Simulation summary

Q: What does HSE06-D3(BJ)//r²SCAN+rVV10 give for the reaction [C5H9O2]* + HfCl4 → Cl* + [C5H9O2]HfCl3* at a full inhibitor layer of pivalic acid (bound by tBuCOOH + OH* → C5H9O2* + H2O; 3.3 per nm²), less one molecule per cell, on a-HfO₂ (6.7 OH/nm²) (1.19 nm² cell) (remark: not checked against measurements; in the adsorbed product the ligand only bridges to the surface; one patch of a glass that a learned potential made)?
A: The reaction energy from the separated reactants to the adsorbed products is -2.56 eV.

Task: estimate the optB88-vdW//r²SCAN+rVV10 result for the reaction C2F3O* + H2 → C2HF3O + H* at a full inhibitor layer of CF3COOH (bound by CF3COOH → C2OF3* + O* + ½ H2; 3.9 per nm²) on clean (110) facet of Mo (1.54 nm² cell) (remark: r2SCAN+rVV10 missed its lab check on layers' densities and losses).
Answer: reaction energy from the separated reactants to the adsorbed products -0.50 eV, net reaction energy with reactants and products at infinite separation 1.25 eV and energy required to desorb the gaseous product 1.75 eV

Q: What does ωB97M-V//r²SCAN+rVV10 give for the reaction RuCpEt(CO)2 → Ru(C5H5)Et(CO)* + CO (RuCpEt(CO)2 = dicarbonyl(cyclopentadienyl)(ethyl)ruthenium) at a full inhibitor layer of acetic acid (bound by AcOH + OH* → C2H3O2* + H2O; 3.4 per nm²), less one molecule per cell, on a-SiO₂ (4.1 OH/nm²) (1.45 nm² cell) (remark: not checked against measurements; one patch of a glass that a learned potential made; the slab has a lower form)?
A: The reaction energy from the separated reactants to the adsorbed products is 0.88 eV.

Task: estimate the rev-vdW-DF2//r²SCAN+rVV10 result for the reaction MoCl5 → MoCl4* + Cl* at a full inhibitor layer of 1,2-ethanedithiol (bound by ethanedithiol + OH* → C2H5S2* + H2O; 2.7 per nm²) on a-Al₂O₃ (7.2 OH/nm²) (1.11 nm² cell) (remark: not checked against measurements; one patch of a glass that a learned potential made; the slab has a lower form).
Answer: reaction energy from the separated reactants to the adsorbed products -0.29 eV

Task: estimate the optB88-vdW//r²SCAN+rVV10 result for the reaction C8H18O3P* + H2 → OctPO3H2 + H* at a full inhibitor layer of octylphosphonic acid (bound by OctPO3H2 → PC8H18O3* + ½ H2; 5.4 per nm²) on clean (111) facet of Cu (1.48 nm² cell) (remark: r2SCAN+rVV10 missed its lab check on layers' densities and losses; other bonds change too).
Answer: net reaction energy with reactants and products at infinite separation 1.86 eV and energy required to desorb the gaseous product 1.41 eV

Task: estimate the HSE06-D3(BJ)//r²SCAN+rVV10 result for the reaction [C2H5O]* + HfCl4 → Cl* + [C2H5O]HfCl3 at a full inhibitor layer of ethanol (bound by EtOH + OH* → C2H5O* + H2O; 3.4 per nm²), less one molecule per cell, on a-MoO₃ with 4.1 OH/nm² (Mo native oxide model) (1.46 nm² cell) (remark: not checked against measurements; in the adsorbed product the ligand only bridges to the surface; one patch of a glass that a learned potential made; other bonds change too).
Answer: reaction energy from the separated reactants to the adsorbed products -1.45 eV

Task: estimate the optB88-vdW//r²SCAN+rVV10 result for the reaction [C2H5S]* + MoCl5 → Cl* + [C2H5S]MoCl4* at a full inhibitor layer of diethyl disulfide (bound by Et2S2 → 2 C2H5S*; 2.8 per nm²) on clean TiN (100) facet (1.78 nm² cell) (remark: not checked against measurements).
Answer: reaction energy from the separated reactants to the adsorbed products -1.08 eV

Q: What does rev-vdW-DF2//r²SCAN+rVV10 give for the reaction C2H5S* + H2 → EtSH + H* at a full inhibitor layer of ethanethiol (bound by EtSH → C2H5S* + ½ H2; 6.1 per nm²) on clean (110) facet of W (1.48 nm² cell) (remark: r2SCAN+rVV10 missed its lab check on layers' densities and losses)?
A: The net reaction energy with reactants and products at infinite separation is 1.52 eV.

Q: What does rev-vdW-DF2//r²SCAN+rVV10 give for the reaction [C4H9O3P]* + Ru(EtCp)2 → EtCp* + [C4H9O3P]Ru(EtCp)* (Ru(EtCp)2 = bis(ethylcyclopentadienyl)ruthenium) at a full inhibitor layer of butylphosphonic acid (bound by BuPO3H2 → PC4H10O3* + H*; 2.8 per nm²), less one molecule per cell, on wurtzite CoO(0001) with 5.7 bridging OH per nm² (a model of cobalt's native oxide) (1.40 nm² cell) (remark: not checked against measurements; other bonds change too; this method nearly closes the oxide's gap)?
A: The reaction energy from the separated reactants to the adsorbed products is 1.61 eV.

Q: What does HSE06-D3(BJ)//r²SCAN+rVV10 give for the reaction [C2H5O]* + Ru(tmm)(CO)3 → [C2H5O]Ru(tmm)(CO)2* + CO (Ru(tmm)(CO)3 = tricarbonyl(trimethylenemethane)ruthenium) at a full inhibitor layer of ethanol (bound by EtOH + OH* → C2H5O* + H2O; 4.5 per nm²), less one molecule per cell, on monoclinic ZrO₂(1̄11), hydroxylated (4.5 bridging OH per nm²) (1.33 nm² cell) (remark: not checked against measurements)?
A: The reaction energy from the separated reactants to the adsorbed products is 0.77 eV and the net reaction energy with reactants and products at infinite separation is 0.84 eV.

Q: What does optB88-vdW//r²SCAN+rVV10 give for the reaction O-H* + MoO2Cl2 → O-MoO2Cl* + HCl at a full inhibitor layer of 3-hexyne (bound by hexyne + H* → C6H11*; 2.7 per nm²), less one molecule per cell, on model native oxide of W: a-WO₃, 4.1 OH nm⁻² (1.46 nm² cell) (remark: not checked against measurements; one patch of a glass that a learned potential made)?
A: The reaction energy from the separated reactants to the adsorbed products is -0.27 eV and the net reaction energy with reactants and products at infinite separation is 0.12 eV.

Q: What does rev-vdW-DF2//r²SCAN+rVV10 give for the reaction MoCl5 → MoCl5* (between the inhibitors) at a full inhibitor layer of butylphosphonic acid (bound by BuPO3H2 → PC4H10O3* + ½ H2; 5.4 per nm²), less one molecule per cell, on clean (0001) facet of Co (1.47 nm² cell) (remark: not checked against measurements; the inhibitors move aside, over an unknown barrier)?
A: The reaction energy from the separated reactants to the adsorbed products is -0.86 eV.

Q: What does rev-vdW-DF2//r²SCAN+rVV10 give for the reaction [C6H15O3Si]* + HfCp2Me2 → Me* + [C6H15O3Si]Hf(C5H5)2Me* (HfCp2Me2 = bis(cyclopentadienyl)dimethylhafnium) at a full inhibitor layer of trimethoxy(propyl)silane (bound by Si(nPr)(OMe)3 → SiC6H15O3* + ½ H2; 1.9 per nm²) on bare Ru(0001) (1.57 nm² cell) (remark: not checked against measurements)?
A: The reaction energy from the separated reactants to the adsorbed products is -0.13 eV.

Task: estimate the HSE06-D3(BJ)//r²SCAN+rVV10 result for the reaction N-H* + Al(iBu)3 → N-Al(iBu)2* + isobutane (Al(iBu)3 = triisobutylaluminium) on a-Si₃N₄ with 4.3 NH₂/nm² and 4.3 NH/nm² (2.33 nm² cell) (remark: not checked against measurements; its edge-sharing tetrahedra may be unusually reactive; one patch of a glass that a learned potential made; the slab has a lower form).
Answer: reaction energy from the separated reactants to the adsorbed products -3.07 eV, net reaction energy with reactants and products at infinite separation -2.59 eV, E(separated products) − E(separated reactants), with the surface annealed -2.69 eV and energy required to desorb the gaseous product 0.48 eV

Q: What does HSE06-D3(BJ)//r²SCAN+rVV10 give for the reaction Si-H* + HfCp(NMe2)3 → Si-NMe2* + HfH(C5H5)(NMe2)2 (HfCp(NMe2)3 = (cyclopentadienyl)tris(dimethylamido)hafnium) on 4H-SiC(0001) surface with each outermost Si atom capped by a single H (0.98 nm² cell) (remark: not checked against measurements; on the hexagonally stacked one of this polytype's two terraces)?
A: The reaction energy from the separated reactants to the adsorbed products is -0.24 eV, the net reaction energy with reactants and products at infinite separation is 0.60 eV and the energy required to desorb the gaseous product is 0.84 eV.